First-principles data

[r2SCAN+rVV10] a shorted capacitor of wurtzite Al0.67Sc0.33N (0001) between Mo(110) electrodes, 8 cation planes thick, ordered alloy with zigzag chains of the rarer cation, bcc Mo strained to fit the film, abrupt single-domain model, with 1/3 N added for each outermost cation at its top interface, polarized toward the top interface, at the interface that the polarization points away from (remark: not checked against measurements): distance from the film's outermost cations to the electrode's first plane = 2.55 Å, buckling of the electrode's first plane = 0.27 Å, Bader charge of the nearer half of the electrode = 3.42 e/nm², mean Bader charge of the film's outermost N = -2.01 e, greatest height of the film's N beyond its outermost cations = 0.86 Å